We ran r2SCAN+rVV10 with PBEsol's Born charges and ε∞ on perovskite SrTiO3:Zr (6 Zr_Ti per 8 f.u.) (single quasirandom supercell, lattice fixed at its zero-stress parameters, P21 symmetry, a ≤ b ≤ c in pseudocubic notation, single-domain state at 0 K) (remark: this method missed its lab check; the cell is polar, so this may be a frozen ferroelectric's response; omits the quantum motion that keeps real SrTiO3 non-polar) and found that its lowest principal static permittivity is 35.3, its middle principal static permittivity is 43.7 and its highest principal static permittivity is 58.5. When an O atom (bonded to C, and to Ru of the surface) of intact adsorbed CO2 on Ru(0001), with a quarter layer of O in hcp hollows (2×2) (coverage 0.99 per nm²) is calculated with PBEsol ΔSCF on r2SCAN+rVV10 geometries, the core-level O 1s binding energy (from the Fermi level, calibrated to one measured line) is 534.16 eV. When gaseous TeO2 (name: tellurium dioxide) is calculated with r2SCAN-D4//ωB97X-D3(BJ) (remark: not checked against measurements), the vertical ionization energy is 10.84 eV, the adiabatic ionization energy is 10.65 eV, the vertical electron affinity is 1.99 eV and the anion vertical detachment energy is 2.24 eV. We ran transition-state theory on r2SCAN+rVV10 on HfCl4 adsorbed on a full inhibitor layer of trimethoxy(propyl)silane (bound by Si(nPr)(OMe)3 → SiC5H13O2* + CH3O*; 1.3 per nm²) on bare C54-TiSi2(001) slab (1.57 nm² supercell, gas pressure 10 Pa) (remark: not checked against measurements; the slab has a lower form; with estimated vibrations) and found that its log10 of the equilibrium fractional coverage by the intact molecule, ignoring reactions (250 °C) is -1.6. When CCCHCO adsorbed on Cu(111) is calculated with optB88-vdW//rev-vdW-DF2 (remark: the same calculation in rev-vdW-DF2 missed its lab check), the formation energy (against CH4(g), H2O(g) and H2(g)) is 7.55 eV. We ran ωB97X-D3(BJ) on gaseous OsH4⁻ (doublet, anion of: osmium tetrahydride) and found that its zero-point energy is 0.637 eV, its lowest harmonic wavenumber is 96 cm-1 and its highest harmonic wavenumber is 2118 cm-1. When an O atom (neighbours Zn at 2.00 Å (which has 5 O), In at 2.03 Å (5 O), In at 2.05 Å (4 O); 2.31 Å from the defect) at an O vacancy (charge +2; the missing O was bonded to 2 In and 2 Zn; nearest metals In at 2.1 Å, Zn at 2.6 Å, Zn at 2.6 Å, In at 2.7 Å and Zn at 3.2 Å) in amorphous In-Zn mixed oxide with a molar In-to-Zn ratio of 1:3 is calculated with r²SCAN (remark: not checked against measurements; a learned potential made the glass; includes a lasting rearrangement of the glass; without the cell's charged background, about 0.2 eV higher per unit of positive charge; with the core hole its sign may differ), the initial-state O 1s binding-energy shift (relative to its element's mean in the defect-free film) is 0.46 eV and the initial-state O 1s binding-energy shift (relative to the same atom without the defect) is 0.44 eV. We ran r²SCAN on N on O's site next to Sr on Hf's site in HfO2 (space group Pca21) (charge 0, at a 3-fold site of O, C1 symmetry, atom: the defect's N, with 1 O, 3 Hf and 1 Sr as neighbours) and found that its on-site force constant (stiffest axis, with all other atoms held) is 30.6 eV/Å², its on-site force constant (middle axis, with all other atoms held) is 19.6 eV/Å² and its on-site force constant (softest axis, with all other atoms held) is 6.29 eV/Å². We ran r2SCAN+rVV10 on a loss peak (mostly the N-H stretch of weakly hydrogen-bonded NH bonded to two Si) in the infrared difference spectrum (after less before, reacting groups only, field normal to the surface, 20 cm-1 line width) of the step N-H* + SiH3(NiPr2) → N-SiH3* + HNiPr2 on β-Si3N4(0001) with NH2 and NH coverages of 6.0 and 6.0 nm⁻² (A_cell = 1.5 nm²) (remark: not checked against measurements; the product may have lower forms) and found that its infrared intensity lost (per cell, as that of one line of the same height) is 1.9 km/mol. We ran HSE on polar orthorhombic (Pca21) Hf0.5Zr0.5O2 with Sn on 6.25% of the cation sites (stress-free, one quasi-random Hf15Zr15Sn2O64 cell) and found that its mean static permittivity (at fixed strain) is 22.9, its static permittivity along the long axis a (at fixed strain) is 19.2, its static permittivity along b (at fixed strain) is 24.5 and its static permittivity along the polar axis c (at fixed strain) is 24.9. When (CH3)3CN-precovered Mo(110) (2.9 (CH3)3CN per nm²) with adsorbed NH2 (lateral cell area: 1.75 nm²) is calculated with RPBE//rev-vdW-DF2 (remark: the same calculation in rev-vdW-DF2 missed its lab check on clean surfaces; the clean surface's cell may differ in width), the change in adsorption energy from the clean surface (positive if weaker) is 0.34 eV. We ran ωB97M-V//ωB97X-D3(BJ) on the gas-phase dissociation Ag(PMe3) → Ag + PMe3 (remark: not checked against measurements) and found that its bond dissociation energy at 0 K is 0.46 eV.